DFT results

r2SCAN meta-GGA gives a Ga atom (bonded to 5 O and 1 H; to 6 O without the defect; 1.98 Å from the defect) at an O vacancy holding one H (charge -1; as H on metal; the missing O was bonded to 3 In and 1 Ga; nearest metals Ga at 2.0 Å, In at 2.3 Å, In at 2.3 Å, In at 2.8 Å and Zn at 3.5 Å) in amorphous In-Ga-Zn oxide (In:Ga:Zn = 3:2:1) (remark: not checked against measurements; a learned potential made the glass; it may ionize in a larger cell; metals trap two of the electrons, and in HSE06 such forms are almost never as stable as charge +1; includes a lasting rearrangement of the glass; without the cell's charged background, about 0.2 eV higher per unit of positive charge; with the core hole its sign may differ) a Ga 1s binding energy shift without final-state effects, relative to the Ga average in the defect-free film of -0.08 eV and a change in the atom's initial-state Ga 1s binding energy on introducing the defect of 0.19 eV.

r2SCAN meta-GGA predicts that the polar Pca2₁ phase of ZrO2 with 3.12 cat.% Ba and compensating vacancies on 1.56% of O sites ((001) film at +1% biaxial strain, one quasi-random Zr31BaO63 cell, lowest unconstrained path found for polarization reversal in 32 formula units) (remark: not checked against measurements) has an energy barrier to polarisation reversal, ΔE_b of 26.2 meV per formula unit.

r2SCAN-D4//PBE0-D3(BJ) gives the gas-phase reaction AlH3(C2H4) → AlH3 + C2H4 (remark: this method missed its lab check) a bond strength as the dissociation enthalpy at T = 298 K of 53.0 kJ/mol.

RPBE predicts that ruthenium monoaluminide (Pm-3m, no. 221) (in shear on (123) along [11-1], other stresses relaxed) (remark: not checked against measurements; in r2SCAN an instability sets in before the peak) has a shear strain (engineering) at peak stress of 24.5 %.

PBEsol ΔSCF on r2SCAN+rVV10 geometries predicts that an N atom (in a molecule with no bond to the surface; bonded to 2 C and Si; accepting an H bond from O) of intact adsorbed SiMe3(NEt2) on α-cristobalite SiO2(101) with 4.9 single silanols per nm² (coverage 0.61 per nm²) (remark: not checked against measurements) has a core-level N 1s binding-energy shift (relative to N bonded to 2 C and Si in gaseous SiMe3(NEt2)) of 0.56 eV.

transition-state theory on rev-vdW-DF2//r2SCAN+rVV10 predicts that the reaction [C2H3O2]* + Hf(NMe2)4 → NMe2* + [C2H3O2]Hf(NMe2)3* (Hf(NMe2)4 = tetrakis(dimethylamido)hafnium) at a full inhibitor layer of acetic acid (bound by AcOH + OH* → C2H3O2* + H2O; 4.1 per nm²), less one molecule per cell, on a-MoO3 surface (4.1 OH nm⁻²) representing the native oxide of molybdenum (1.46 nm² cell, gas at 10 Pa) (remark: not checked against measurements; a structure isn't fully relaxed; from a constrained structure, not a true saddle; its electronic state is in doubt; one patch of a glass that a learned potential made; the product can fall back, so it assumes a further step that takes 1 s; the reference layer relaxed to a lower form; with estimated vibrations) has a log10(r_net / s⁻¹) per site at 150 °C, competing reactions neglected of 2.7, a log10(r_net / s⁻¹) per site at 250 °C, competing reactions neglected of -0.9 and a log10(r_net / s⁻¹) per site at 350 °C, competing reactions neglected of -3.4.

ωB97M-V/SMD//B3LYP-D4 gives the SiF-Si + OH⁻ reaction in water (Si–Si cleavage below the dimer, H-capped Si9 cluster of Si(100)) (3 further explicit waters, etchant at 1 mol/L, associative path) (remark: this method missed its lab check) an E_el(reactant complex) − E_el(separated reactants) of -25.2 kJ/mol, an E_el(TS1) − E_el(separated reactants) for Si–O bond formation with H transfer of -18.7 kJ/mol, an electronic energy of intermediate 1 (adduct) referenced to the infinitely separated reactants of -101.0 kJ/mol, an electronic energy of TS2 (Si–Si bond cleavage) relative to separated reactants of -70.0 kJ/mol, an electronic energy of IM2 (bond cleaved, new group attached to the centre) with respect to the isolated reactants of -81.1 kJ/mol and an electronic energy of the third transition state (hydrogen transfer) with respect to the separated reactants of -59.0 kJ/mol.

transition-state theory on ωB97M-V//r2SCAN+rVV10 gives the reaction O-[C6H11]* + HfCl4 → O-HfCl3* + [C6H11]Cl at a full inhibitor layer of 3-hexyne (bound by hexyne + H* → C6H11*; 2.5 per nm²), less one molecule per cell, on amorphous HfO2 film surface with an areal OH density of 6.7/nm² (1.19 nm² cell, gas at 10 Pa) (remark: not checked against measurements; one patch of a glass that a learned potential made; with estimated vibrations) a log10(r_net / s⁻¹) per site at 150 °C, competing reactions neglected of -12.1, a log10(r_net / s⁻¹) per site at 250 °C, competing reactions neglected of -7.3 and a log10(r_net / s⁻¹) per site at 350 °C, competing reactions neglected of -4.0.

ωB97X-D3(BJ) predicts that gaseous AlCl2(OH2) (name: aquadichloroaluminium) has a vibrational zero-point energy of 0.771 eV, a smallest harmonic wavenumber of 127 cm^-1 and a maximum harmonic wavenumber ν̃_max of 3840 cm^-1.

harmonic transition-state theory on optB88-vdW//rev-vdW-DF2 predicts that aluminum-assisted abstraction MoO2I2* + Al* → MoO2I* + AlI* on Mo(321) precovered with 5.4 Al per nm² (1.11 nm² cell) (remark: the same calculation in rev-vdW-DF2 missed its lab check on clean surfaces' barriers; it may split as it lands; may be too fast, as any rise to the separated fragments isn't counted) has a log10 k_fwd (s⁻¹ per site, unit coverages) at 200 °C of 10.2, a log10 k_fwd (s⁻¹ per site, unit coverages) at 300 °C of 10.6 and a log10 k_fwd (s⁻¹ per site, unit coverages) at 400 °C of 10.9.

LAK on r2SCAN geometries gives an O atom (bonded to 1 In, 1 Ga and 2 Zn; 2.90 Å from the defect) at an O vacancy holding one H (charge -1; as H on metal; the missing O was bonded to 1 Ga and 2 Zn; nearest metals Ga at 1.8 Å, Zn at 2.0 Å, Zn at 2.6 Å, Zn at 3.2 Å and Zn at 3.7 Å) in amorphous oxide with a metal composition of In:Ga:Zn = 1:1:2 (remark: such values missed their lab check; a learned potential made the glass; it may ionize in a larger cell; metals trap two of the electrons, and in HSE06 such forms are almost never as stable as charge +1; includes a lasting rearrangement of the glass) a ¹⁷O quadrupole coupling C_Q (eQV_zz/h) of 2.24 MHz.

r2SCAN meta-GGA gives interstitial Co in GaAl7N8 (Cm) (an ordered alloy) (remark: a lower state may be missing) a N_unpaired (q = +3) of 0.0, a N_unpaired (q = +1) of 2, a N_unpaired (q = 0) of 1, a N_unpaired (q = -1) of 0.0, an on-site magnetic moment of Co in the +1 charge state, integrated over the PAW sphere of 1.75 Bohr magnetons and an on-site magnetic moment of Co in the 0 charge state, integrated over the PAW sphere of 0.92 Bohr magnetons.

one-shot HSE06 on r2SCAN+rVV10 orbitals and geometries predicts that a slab model of the orthorhombic Pca21 Hf0.5Zr0.5O2 (111) surface (free-standing, 5 cation layers) (polar axis c, Hf and Zr in alternate planes, with 3 H2O taken up on each face and 1 × (H⁺ taken off on the positive face and H⁺ added on the negative face) per 45 Å² cell) (remark: not checked against measurements) has a specific surface energy (mean of both faces, relative to the crystal and free H2O at 0 K) of 0.08 J/m², an energy with respect to the bulk monoclinic (P21/c) phase and isolated H2O at 0 K of 89.8 meV per cation, a parent bulk phase energy with the monoclinic (P21/c) bulk set to zero of 66.1 meV per cation and an E_ads(H2O) per cell vs. the bare slab (negative = favourable) of -6.865 eV.

HISS gives Mn replacing Ga in β-gallium sesquioxide (on the Ga site with 6 O neighbours at a mean 2.00 Å, net spin 4 μB at charge 0 and 5 μB at charge -1) (remark: such values missed their lab check) an optical ionization energy (vertical) for electron detrapping from charge -1 of 3.17 eV.

harmonic transition-state theory on rev-vdW-DF2 gives the reaction Ni(tmeda)Cl2* + SiH3* → Ni(tmeda)Cl* + SiH3Cl* on Ni/Si-terminated NiSi(111) (tmeda: tetramethylethylenediamine) (remark: this method missed its lab check on barriers; no saddle, as the path falls straight to the products; further bonds break past the saddle) a log10 k_fwd (s⁻¹ per site, unit coverages) at 200 °C of 2.8, a log10 k_fwd (s⁻¹ per site, unit coverages) at 300 °C of 4.3, a log10 k_fwd (s⁻¹ per site, unit coverages) at 400 °C of 5.4 and a common logarithm of the rate constant of the back reaction in s⁻¹ per site, at 300 °C and unit coverages of -2.0.

r2SCAN meta-GGA gives an ordered alloy with In substituting for 1 of 6 Ga atoms in gallium mononitride (P63mc, no. 186) (wurtzite structure, neutral Ga5InN6 cell of symmetry P31m, in shear on (10-10) along [-12-10], other stresses relaxed) (remark: not checked against measurements; earlier instabilities weren't tested) an ideal shear strength τ_max (first peak of true stress vs. strain) of 17.7 GPa, a shear strain (engineering) at peak stress of 28 % and a relative change in theoretical shear strength compared with the undoped material of -14.2 %.